First-principles data

Tl3SbS3 in R3m, No. 160 | r²SCAN+rVV10 | ρ 7.06 g cm⁻³ | decomposition energy ΔE_d (compound minus competing phases) 55 meV/atom | cohesive energy per atom 3.10 eV per atom
Zr2O3Se in P21, N on O's site | the study of a defect (r²SCAN, against HSE06's band edges) | defect formation energy (DFE) with E_F at the center of the band gap, under defect-favoring growth conditions 0.74 eV
Sr6Pb12(OH)4S15I2 in C2/m, No. 12 | vdW-DF3-opt2 | atomic volume 25 Å³ per atom
K5AgPb3I12 in Pm | HSEsol | ΔH_f -1.1 eV per atom
TiW7Si13N28 in R3, No. 146 | r²SCAN | modulus of rigidity (G) 71 GPa | elastic modulus (E) 174 GPa
PbS3 in P-421m, No. 113 | HSE06 | computed minimum vertical gap between the valence and conduction bands 1.51 eV
MgIn14RuO24 in C2, No. 5 | HSE06 | computed VBM–CBM gap 1.8 eV
Al2Si2O7 in C2/m, No. 12 | HSE06 | net magnetization 0.0 μB/atom
NaSr4Y(BO3)4 in P2/m, No. 10 | r²SCAN+U ΔSCF, scaled to measurement | estimated position of the lowest-energy 4f–5d absorption of trivalent cerium 2.78 eV
Ca2MgFe(CO3)4 in P-1, No. 2 | r²SCAN+U (remark: the magnetic order is undecided) | net magnetization 0.2 μB/atom
Cu2MgI4 in P-3m1, No. 164, (01-13) facet | r²SCAN+rVV10 | surface energy per unit area 0.2 J m-2
Mn3PdO8·4H2O in P-1, No. 2, (001) facet | HSE06, as a correction to r²SCAN+rVV10 | E_vac − E_VBM (HSE06) 8.78 eV | electron affinity χ of the lowest-energy surface calculated with HSE06 5.99 eV
KC3H in Imma, No. 74 | r²SCAN | atomic volume 14 Å³ per atom
Hg5TeS4 in I-4, No. 82 | r²SCAN+rVV10 | K_0 56 GPa
V8O15 in C2/m, No. 12 | r²SCAN | modulus of rigidity (G) 63 GPa | elastic modulus (E) 161 GPa
MnTh2N3 in Immm, No. 71, neutral N vacancy | r²SCAN | change in total supercell magnetisation on introducing a vacancy 0.00 μB
BaCuSF in P4/nmm, No. 129 | r²SCAN | modulus of rigidity (G) 31 GPa | elastic modulus (E) 80 GPa
KErS2 in R-3m, No. 166 | r²SCAN | ΔH_f -2.2 eV per atom
BaLa2O4 in P63mc, No. 186, (10-12) facet | r²SCAN+rVV10 | surface energy per unit area 1.1 J m-2
Cd15SnGe16N32 in P1 | r²SCANh | ΔH_f -0.1 eV per atom
Sc3Rh4Hg2H in I4/mmm, face: (0 0 1) | r²SCAN | contribution of {001} to the surface area of the equilibrium crystal shape (ECS) 59 %
Mg7Nb2O6N3 in P-3m1, No. 164 | r²SCAN | atomic volume 10 Å³ per atom
Cs5RbPtTe2 in Pm, (011) surface | r²SCAN+rVV10 | surface energy per unit area 0.3 J m-2
MgAl2Te4 in Pc, No. 7 | r²SCAN+rVV10 | ΔH_f -0.7 eV per atom